{"formula": "amorphous Ga-Zn oxide (Ga:Zn = 1:2)", "case": "O atom (bonded to 4 Zn; 3.22 Å from the defect) at an O vacancy holding one H (charge +1; as H on metal; the missing O was bonded to 1 Ga and 3 Zn; nearest metals Zn at 1.7 Å, Zn at 2.3 Å, Zn at 2.5 Å, Zn at 2.6 Å and Ga at 3.3 Å)", "xc": "DFT (r2SCAN)", "remark": "not checked against measurements; a learned potential made the glass; includes a lasting rearrangement of the glass; without the cell's charged background, about 0.2 eV higher per unit of positive charge; with the core hole its sign may differ", "initial-state O 1s core-level binding energy shift relative to the O average in the defect-free film [eV]": 0.27, "initial-state O 1s core-level binding energy shift relative to the same atom in the defect-free structure [eV]": 0.33}
{"formula": "amorphous In-Ga oxide (In:Ga = 2:1)", "case": "O atom (bonded to 2 In and 2 Ga; 2.17 Å from the defect) at an O vacancy (charge +2; the missing O was bonded to 1 In and 2 Ga; nearest metals Ga at 2.1 Å, Ga at 2.2 Å, In at 2.3 Å, Ga at 3.2 Å and In at 3.5 Å)", "xc": "DFT (r2SCAN)", "remark": "not checked against measurements; a learned potential made the glass; without the cell's charged background, about 0.2 eV higher per unit of positive charge; with the core hole its sign may differ", "initial-state O 1s core-level binding energy shift relative to the O average in the defect-free film [eV]": 1.00, "initial-state O 1s core-level binding energy shift relative to the same atom in the defect-free structure [eV]": 0.92}
{"formula": "amorphous indium gallium oxide with an atomic In:Ga ratio of 1:5", "case": "O atom (neighbours Ga at 1.84 Å (which has 5 O), Ga at 1.87 Å (4 O), Ga at 1.97 Å (6 O)), defect-free, quenched sample 8", "xc": "DFT (r2SCAN)", "remark": "not checked against measurements; a learned potential made the glass", "initial-state O 1s core-level binding energy shift relative to the O average in the defect-free film [eV]": -0.20}
{"formula": "amorphous gallium zinc oxide with an atomic Ga:Zn ratio of 2:1", "case": "O atom (bonded to 2 Ga and 2 Zn; 3.49 Å from the defect) at an O vacancy holding two H (charge +2; as one H on metal and a hydroxyl; the missing O was bonded to 2 Ga and 2 Zn; nearest metals Ga at 1.7 Å, Ga at 2.3 Å, Zn at 2.4 Å, Zn at 2.5 Å and Ga at 3.5 Å)", "xc": "DFT (r2SCAN)", "remark": "not checked against measurements; a learned potential made the glass; without the cell's charged background, about 0.2 eV higher per unit of positive charge; with the core hole its sign may differ", "initial-state O 1s core-level binding energy shift relative to the O average in the defect-free film [eV]": 0.12, "initial-state O 1s core-level binding energy shift relative to the same atom in the defect-free structure [eV]": 0.21}
{"formula": "amorphous indium zinc oxide with an atomic In:Zn ratio of 2:1", "case": "O atom (bonded to 3 In and 1 Zn; 2.82 Å from the defect) at an O vacancy holding one H (charge -1; as H on metal; the missing O was bonded to 3 In; nearest metals In at 1.9 Å, In at 2.0 Å, In at 2.7 Å, Zn at 3.0 Å and Zn at 3.1 Å)", "xc": "DFT (r2SCAN)", "remark": "not checked against measurements; a learned potential made the glass; it may ionize in a larger cell; metals trap two of the electrons, and in HSE06 such forms are almost never as stable as charge +1; without the cell's charged background, about 0.2 eV higher per unit of positive charge; with the core hole its sign may differ", "initial-state O 1s core-level binding energy shift relative to the O average in the defect-free film [eV]": 0.06, "initial-state O 1s core-level binding energy shift relative to the same atom in the defect-free structure [eV]": -0.16}
{"formula": "amorphous In-Ga-Zn oxide (In:Ga:Zn = 1:2:1)", "case": "O atom (bonded to 2 Ga and 1 Zn; 3.52 Å from the defect) at an O vacancy (charge +2; the missing O was bonded to 1 In and 3 Ga; nearest metals In at 2.0 Å, Ga at 2.3 Å, Ga at 2.3 Å, Ga at 2.6 Å and Ga at 3.4 Å)", "xc": "DFT (r2SCAN)", "remark": "not checked against measurements; a learned potential made the glass; includes a lasting rearrangement of the glass; without the cell's charged background, about 0.2 eV higher per unit of positive charge; with the core hole its sign may differ", "initial-state O 1s core-level binding energy shift relative to the O average in the defect-free film [eV]": -0.10, "initial-state O 1s core-level binding energy shift relative to the same atom in the defect-free structure [eV]": -0.54}
{"formula": "amorphous indium gallium zinc oxide with an atomic ratio of In:Ga:Zn = 5:1:3", "case": "O atom (neighbours Ga at 1.89 Å (which has 5 O), In at 2.11 Å (4 O), In at 2.42 Å (6 O), In at 2.61 Å (6 O); 2.82 Å from the defect) at an O vacancy with one H 2.5 Å away (charge -1; as H on metal; the missing O was bonded to 2 In, 1 Ga and 1 Zn; the metals nearest to the vacant site are In at 1.8 Å, In at 1.9 Å, In at 2.7 Å, In at 3.3 Å and Ga at 3.6 Å)", "xc": "DFT (r2SCAN)", "remark": "not checked against measurements; a learned potential made the glass; it may ionize in a larger cell; metals trap two of the electrons, and in HSE06 such forms are almost never as stable as charge +1; without the cell's charged background, about 0.2 eV higher per unit of positive charge; with the core hole its sign may differ", "initial-state O 1s core-level binding energy shift relative to the O average in the defect-free film [eV]": -1.01, "initial-state O 1s core-level binding energy shift relative to the same atom in the defect-free structure [eV]": -1.18}
{"formula": "amorphous indium gallium zinc oxide with an atomic ratio of In:Ga:Zn = 1:1:4", "case": "O atom (bonded to 2 In and 2 Zn; 3.78 Å from the defect) at interstitial H (charge +1; as a hydroxyl; nearest metals Zn at 2.4 Å, Zn at 2.4 Å, Zn at 2.5 Å, Zn at 2.7 Å and In at 2.7 Å)", "xc": "DFT (r2SCAN)", "remark": "not checked against measurements; a learned potential made the glass; without the cell's charged background, about 0.2 eV higher per unit of positive charge; with the core hole its sign may differ", "initial-state O 1s core-level binding energy shift relative to the O average in the defect-free film [eV]": 0.49, "initial-state O 1s core-level binding energy shift relative to the same atom in the defect-free structure [eV]": -0.02}